First-principles data

## LiRh2Ge (space group Fm-3m), r2SCAN-optimized geometry
HSE06 hybrid DFT results
mean Fermi velocity: 10.5 ×10⁵ m/s

## tantalum disilicide (TaSi2) (space group P6_222), Cu_Ta at the (0001) stacking fault, fault vector 1/6[2-1-10]
PBEsol on r2SCAN geometries results
remark: not checked against measurements; a lower structure may be missing
segregation energy (on the site nearest the fault plane, negative if bound): 0.313 eV
segregation energy (on the lowest site near the fault, negative if bound): -0.100 eV

## a-Al2SiO5, one H2O molecule, transition state at the bottleneck of one cell, in a ring of 4 Al, 2 Si and 6 O atoms, centered 1.58 Å from the nearest atom of the unperturbed glass, shortest contact H–O 1.35 Å
r2SCAN+rVV10 results
remark: a learned potential made the glass; for the intact gas, which may also react with the glass; a lower path may be missing
Bader charge of the molecule: -0.08 e
longest bond length in the molecule: 1.030 Å
largest displacement of an atom of the glass: 0.82 Å
strain energy of the glass: 1.76 eV

## a-In–Ga–Zn–O with cation ratio In:Ga:Zn = 3:1:1, In atom (neighbours O at 2.10, 2.14, 2.16, 2.31, 2.37 and 2.38 Å; nearest metal In at 3.34 Å; 4.77 Å from the defect) at an O vacancy (charge +1; the missing O was bonded to 3 In and 1 Ga; nearest metals Ga at 1.7 Å, In at 2.2 Å, In at 2.5 Å, In at 2.9 Å and In at 3.4 Å)
r2SCAN meta-GGA results
remark: not checked against measurements; a learned potential made the glass; this method's Ga and In couplings were 30 to 70% too small in two measured radicals; the isotropic part lacks core polarization; this form is never the stable one in HSE06
isotropic ¹¹⁵In hyperfine coupling: 61.5 MHz
principal ¹¹⁵In hyperfine value (smallest in size): 59.6 MHz
principal ¹¹⁵In hyperfine value (middle in size): 60.0 MHz
principal ¹¹⁵In hyperfine value (largest in size): 64.9 MHz

## gas-phase reaction e + Hf(CF3)Cl3 → Hf(CF3)Cl2 + Cl⁺ + 2e
B2GP-PLYP-D3(BJ)//ωB97X-D3(BJ) results
remark: not checked against measurements
thermochemical threshold energy at 0 K: 18.33 eV

## gaseous AsH2Et, name: ethylarsine
binary-encounter-Bethe (BEB) theory on Hartree-Fock orbitals with an ωB97M-V threshold results
remark: not checked against measurements
total electron-impact ionization cross section at 70 eV: 10.3 Å²
total electron-impact ionization cross section at 100 eV: 9.73 Å²
total electron-impact ionization cross section at 200 eV: 7.42 Å²
total electron-impact ionization cross section at 500 eV: 4.21 Å²
total electron-impact ionization cross section at 1000 eV: 2.52 Å²

## AlN (wurtzite), Zn content 16.7% and Hf content 16.7% of cation sites, (0001) film, -2% epitaxial strain, one Al32Zn8Hf8N48 SQS supercell, single-domain state
r2SCAN+rVV10 results
clamped-ion piezoelectric constant e33: -0.71 C/m²
internal-strain part of the piezoelectric constant e33: 2.34 C/m²
clamped-ion elastic constant C33: 450 GPa

## Ba-substituted m-phase HfO2 (P21/c) with a Ba cation fraction of 3.12% and a compensating O-vacancy fraction of 1.56%, relaxed lattice parameters and positions (zero stress), one Hf31BaO63 SQS, no configurational averaging
DFT-LDA results
remark: not checked against measurements
shortest edge of the pseudocubic cell: 5.049 Å
middle edge of the pseudocubic cell: 5.168 Å
longest edge of the pseudocubic cell: 5.220 Å